Calculated properties

Formula, Symmetry, Method, Result
SrLuAuSe3, P21/m, r²SCAN+rVV10, nearest neighbours (Au–Se) 2.64 Å; nearest neighbours (Lu–Se) 2.81 Å; nearest neighbours (Sr–Se) 3.08 Å
Ti4Ag3, I4/mmm, r2SCAN, nearest neighbours (Ti–Ti) 2.79 Å; nearest neighbours (Ag–Ag) 2.90 Å
NaVSe2F2, P21, r2SCAN, nearest neighbours (V–F) 1.81 Å; nearest neighbours (Na–F) 2.26 Å; nearest neighbours (V–Se) 2.47 Å
K2NaCu2Br6, C2/m, r²SCAN+U+rVV10, nearest neighbours (Cu–Br) 2.32 Å; nearest neighbours (Na–Br) 2.89 Å; nearest neighbours (K–Br) 3.24 Å
Li2GaAlTe4, I-4, r²SCAN+rVV10, nearest neighbours (Al–Te) 2.62 Å; nearest neighbours (Ga–Te) 2.62 Å; nearest neighbours (Li–Te) 2.74 Å
YSc2PtAu2In3, Amm2, r2SCAN, nearest neighbours (Pt–In) 2.71 Å; nearest neighbours (Au–In) 2.77 Å; nearest neighbours (Sc–Au) 2.97 Å; nearest neighbours (Y–Au) 3.03 Å
Ba2PdCu, P21/m, r2SCAN, nearest neighbours (Pd–Cu) 2.66 Å; nearest neighbours (Ba–Cu) 3.24 Å
InTa3(PO4)6, Pc, r2SCAN, nearest neighbours (P–O) 1.49 Å; nearest neighbours (Ta–O) 1.94 Å; nearest neighbours (In–O) 2.09 Å
Sr2FeTiO6, Fm-3m, r²SCAN+U, nearest neighbours (Fe–O) 1.94 Å; nearest neighbours (Ti–O) 1.95 Å; nearest neighbours (Sr–O) 2.75 Å
Na2PbNpBr8, P2/m, r²SCAN+rVV10, nearest neighbours (Np–Br) 2.76 Å; nearest neighbours (Na–Br) 2.82 Å; nearest neighbours (Pb–Br) 2.90 Å
VCo2Ni5, Fmm2, r2SCAN, nearest neighbours (Ni–Ni) 2.43 Å; nearest neighbours (Co–Co) 2.45 Å; nearest neighbours (V–Ni) 2.45 Å
SrLa3Co8P8, P4/mmm, r2SCAN, nearest neighbours (Co–P) 2.20 Å; nearest neighbours (La–P) 3.14 Å; nearest neighbours (Sr–P) 3.20 Å